DFT results

Crystal	Symmetry	System	Theory	Remark	Result
B2Al4AsSb5	P3m1	+6.75% shear strain between [0001] and [1-100]	HSE06	-	computed bandgap 0.40 eV
tetragonal MgAg₂Sn	P4/mmm, #123	-	rev-vdW-DF2	doubtful: it includes the strain energy of another functional's geometry	heat of formation -0.06 eV/atom